compound; space group; case; theory; result; experiment
chalcopyrite AgGaTe2; -; +1.2% shear strain between [100] and [001]; r2SCAN; calculated smallest direct gap 0.735 eV; unstrained AgGaTe2 (chalcopyrite, I-42d): band gap 1.32 eV (300 K)
O5 Sb2; Fdd2; +1% biaxial strain in the (001) plane; PBEsol; static dielectric constant 10; O5 Sb2 (phase not stated): static permittivity 20 (anodic passive film on the metal)
TaPtCuAl; F-43m; -; MS2; "density of states within about 0.2 eV of the Fermi level 0.487 states/eV per atom; mean Fermi velocity 4.717 10⁵ m/s"; -
Li1 Lu1 S1 Te1; R-3m; -; mBJ; calculated band gap 2.9 eV; -
Ga1 Nb2 Pb1 Sb2; P-4m2; on the lattice of GeNb2GaSb2; HSE06; lowest optical phonon at the zone centre (negative if imaginary) 91.37 cm⁻¹; -
Al4 Ni1 Pt1 Rh2; R-3m; -; optB88-vdW; density of states within about 0.2 eV of the Fermi level 0.584 states/eV per atom; -
Bi1 La3 Se3; C2/m; -; r2SCAN; formation energy -2.0 eV per atom; -
MgScCuZn; F-43m; -; WC; "density of states within about 0.2 eV of the Fermi level 0.546 states/eV per atom; mean Fermi velocity 5.242 10⁵ m/s"; -